First-principles data

[DFT (r2SCAN)] InBaGe (No. 156), (112̄0)-oriented surface, 4.6 Å thin film: mean nearest-neighbour (NN) spacing = 2.935 Å, z_max − z_min of the slab's atomic positions = 3.005 Å, shortest interatomic distance d_min = 2.641 Å
[DFT (r2SCAN)] ordered In₀.₅Ga₀.₅Sb (No. 26), (110)-oriented surface, 15.4 Å thin film: mean nearest-neighbour (NN) spacing = 2.683 Å, z_max − z_min of the slab's atomic positions = 13.44 Å, shortest interatomic distance d_min = 2.576 Å
[DFT (r2SCAN)] Sn₄Au₂PdCo (No. 12), (010)-oriented surface, 10.3 Å thin film: mean nearest-neighbour (NN) spacing = 2.617 Å, z_max − z_min of the slab's atomic positions = 8.372 Å, shortest interatomic distance d_min = 2.509 Å
[DFT (r2SCAN)] Ni₄SrP₂ (No. 136), (001)-oriented surface, 8.7 Å thin film: mean nearest-neighbour (NN) spacing = 2.338 Å, z_max − z_min of the slab's atomic positions = 8.118 Å, shortest interatomic distance d_min = 2.169 Å
[DFT (r2SCAN)] SrPtZn (P63/mmc), (11-20) surface, 4.3 Å film: mean nearest-neighbour (NN) spacing = 2.652 Å, z_max − z_min of the slab's atomic positions = 3.155 Å, shortest interatomic distance d_min = 2.457 Å
[DFT (r2SCAN)] CrW₃V₄ (No. 123), (110)-oriented surface, 10.7 Å thin film: mean nearest-neighbour (NN) spacing = 2.546 Å, z_max − z_min of the slab's atomic positions = 8.622 Å, shortest interatomic distance d_min = 2.406 Å
[hybrid DFT (HSE06)] ZrSr₂O₄ (No. 55), (010)-oriented surface, 10.2 Å thin film: mean nearest-neighbour (NN) spacing = 2.176 Å, z_max − z_min of the slab's atomic positions = 8.708 Å, shortest interatomic distance d_min = 2.031 Å
[DFT (r2SCAN)] WK₃S₄ (No. 217), (001)-oriented surface, 19.0 Å thin film: mean nearest-neighbour (NN) spacing = 2.570 Å, z_max − z_min of the slab's atomic positions = 17.80 Å, shortest interatomic distance d_min = 2.222 Å